Calculated properties

methylated amorphous SiO2 (a model of SiOCH), with 2.8 Si-CH3 and 1.4 OH per nm², 1-octanethiol adsorbed, 2.90 nm² cell
functional: r2SCAN+rVV10
remark: one patch of a glass that a learned potential made; the slab may have a lower form
shortest sulfur–hydrogen distance, from the molecule to the surface: 2.23 Å
net charge of the adsorbed molecule by Bader charge analysis: 0.05 e